[Eliashberg theory (on r2SCAN's linear response, with PBEsol's spin-orbit correction)] Os1 Zr3 (I-42m, No. 121): r2SCAN electronic specific heat coefficient γ, including any spin-orbit correction = 22.16 mJ/(mol K²), anisotropic Eliashberg Tc with the r2SCAN functional (incl. SOC correction, if any) = 9.3 K, dimensionless e-ph coupling constant = 1.17, isotropic Eliashberg Tc = 9.4 K, relative spread of the superconducting gap over the Fermi surface (r2SCAN, with any SOC correction) = 22 %, clean-limit London penetration depth (r2SCAN, with any spin-orbit correction) = 170 nm